crystal & system & theory & remark & Cu-Cu bond length (min) [Å] & largest bonded Cu–Cu distance [Å] & bond length between surface Cu and adsorbate C [Å] \\
\hline
pristine copper (111) substrate & surface Cu atom (bonded to 9 Cu, and to C of the adsorbate; 0.2 Å above the adsorbate-free surface's top heavy atom; one of 2 alike) beside intact adsorbed tricarbonyl(1,3-cyclohexadiene)ruthenium, 1.14 nm⁻² coverage & r²SCAN+rVV10 & partly dissociated, with a bond stretched by over 18%; at best metastable, as a reacted form is lower & 2.48 & 2.62 & 2.12 \\